Computed values

| formula | space group | case | method | remark | result |
|---|---|---|---|---|---|
| (0001)-oriented α-Al2O3 with its surface hydroxylated to 15.3 bridging OH per nm² | - | C atom (in a molecule with no bond to the surface; bonded to 3 H and Si; one of 3 alike) of intact adsorbed trimethyl(pyrrolidino)silane, coverage 0.73 per nm² | r2SCAN ΔSCF on r2SCAN+rVV10 geometries | not checked against measurements | core-level C 1s binding-energy shift (relative to C bonded to 3 H and Si in gaseous SiMe3(NC4H8)) -0.79 eV; initial-state part of the C 1s shift (relative to C bonded to 3 H and Si in gaseous SiMe3(NC4H8)) 0.02 eV; final-state (screening) part of the C 1s shift (relative to C bonded to 3 H and Si in gaseous SiMe3(NC4H8)) -0.81 eV |
| reaction Ni(CH2CHCH2)2* → Ni(CH2CHCH2)* + CH2CHCH2* on Ni-terminated δ-Ni2Si(100) (axes b < a < c) precovered with 5.7 Cl per nm² | - | 1.05 nm² cell | optB88-vdW//rev-vdW-DF2 | the same calculation in rev-vdW-DF2 missed its lab check on clean surfaces' barriers; the saddle has no imaginary mode on a rigid slab; close to its periodic image, so may depend on the cell's size; it binds differently on the clean surface | energy of the transition state less that on the clean surface, both relative to the gas 1.38 eV |
| amorphous InGaZnO4 of low density (4.75 g/cm³) | - | In atom (neighbours O at 2.11, 2.13, 2.20, 2.24, 2.25 and 2.38 Å; nearest metal Ga at 3.04 Å; 3.68 Å from the defect) at interstitial H (charge 0; as a hydroxyl; nearest metals Ga at 2.4 Å, Zn at 2.6 Å, In at 2.7 Å, Ga at 3.2 Å and Zn at 3.2 Å) | LAK on r2SCAN geometries | a learned potential made the glass; it may ionize in a larger cell | net s spin on the atom (in its PAW sphere) 0.007 electrons; net p spin on the atom (in its PAW sphere) 0.000 electrons; net d spin on the atom (in its PAW sphere) 0.001 electrons |
| Ti2N | P4_2/mnm | Zr impurity, rich limits set by the pure elements or spontaneous vacancies, ignoring other compounds | optB86b-vdW on r2SCAN geometries | the same calculation in r2SCAN missed its lab check | equilibrium activation energy of diffusion by Ti vacancies, from its most stable site (Ti-rich) 6.06 eV; equilibrium activation energy of diffusion by Ti vacancies, from its most stable site (N-rich) 3.89 eV |
| amorphous In2O3 (a-In2O3) | - | In atom (with a share of the trapped electrons; neighbours O at 2.20, 2.22, 2.30, 2.41 and 2.42 Å; nearest metal In at 2.84 Å; 1.85 Å from the defect) at an O vacancy with one H 2.1 Å away (charge -1; as H on metal; the missing O was bonded to 3 In; the metals nearest to the vacant site are In at 1.6 Å, In at 1.8 Å, In at 2.1 Å, In at 3.6 Å and In at 3.8 Å) | HSE06 on r2SCAN geometries | such values missed their lab check, which had only other elements; a learned potential made the glass; it may ionize in a larger cell; metals trap two of the electrons, and in HSE06 such forms are almost never as stable as charge +1 | quadrupole coupling C_Q of ¹¹⁵In -318 MHz; field-gradient asymmetry η 0.39 |
| the aqueous oxidation of the Ge-Ge bond of Ge(GeH3)2(OH)-GeH3 (a cluster model of germanium) by H2O2 with NH3 | - | 3 further explicit waters, etchant at 1 mol/L, its parts already together, multistep oxidation | r2SCAN-D4/SMD//B3LYP-D4 | this method missed its lab check; in ωB97M-V/SMD it lies below a neighboring minimum, so is no barrier from that side | Gibbs energy of the first transition state relative to the separated reactants (Ge-O forms and H transfer, 25 °C) 27.1 kJ/mol |
| Ta2Si | I4/mcm | freestanding 0.64-nm-diameter nanowire oriented along the [001] direction, 10 atoms per repeat, as Ta6Si4 | r2SCAN | magnetic here, unlike the bulk, perhaps spuriously; functionals differ widely on its moments | density of states at the Fermi level (broadened, with the Fermi level inside its gap) 0.0024 states/(eV atom) |
| an O vacancy near the interface of SiO2 on GaN(1-100) | - | 4.5 Å into the amorphous SiO2 from interface 1, at a site bonded to 2 Si, Fermi level at the VBM of GaN, against O2 molecules | r2SCAN | one site in one model; not checked against measurements | formation energy (charge +1) 5.63 eV; formation energy (charge 0) 5.55 eV |